DFT results

Formula & Symmetry & Theory & Remark & Alloy formation enthalpy from the Fm-3m parent compounds ZrN and NbN [meV/atom] \\
\hline
ZrNbN2 & P4/mmm, No. 123 & rev-vdW-DF2 & doubtful: the cell and its end members may not have kept one structure & 13.85 \\